First-principles data

According to DFT-r2SCAN, interstitial F at the coincidence interface of NiAl(110) with O-terminated α-quartz SiO2(0001) (one solute atom per 1.74 nm², matched at 15:8 surface cells, rotated by 30°, SiO2 strained by 2.9% and 0.8%) (remark: not checked against measurements; an idealized interface, with no sites tried inside the SiO2; the partner has distorted; the fracture surfaces are metastable; the conductor would break within itself first; the bare oxygen-rich face may have a lower form) has an E_seg^FS, interstitial solute from bulk NiAl to the NiAl fracture surface (negative = bound) of -5.46 eV.
At the DFT-r2SCAN level, interstitial O at the coincidence interface of NiAl(110) with bcc Ta(110) (one solute atom per 0.70 nm², matched at 2:3 surface cells, rotated by 0°, Ta strained by 0.1% and 0.1%) (remark: not checked against measurements; an idealized interface, with no sites tried inside the Ta; the conductor would break within itself first) shows an E_seg^FS, interstitial solute from bulk NiAl to the NiAl fracture surface (negative = bound) of -2.65 eV.
According to DFT-r2SCAN, F interstitial at the coincidence-site-lattice interface between NiAl(110) and Ta-terminated TaN(0001) with the WC structure (1.51 nm² of interface per solute atom, surface cell ratio 13:20, relative rotation 16.1°, residual TaN strain 1.5% / -0.6%) (remark: not checked against measurements; an idealized interface, with no sites tried inside the TaN; the host has moments that may be an artifact; the conductor would break within itself first) has a free-surface segregation energy from an interstitial site in bulk NiAl (negative if bound), solute on the TaN fracture surface of -5.32 eV.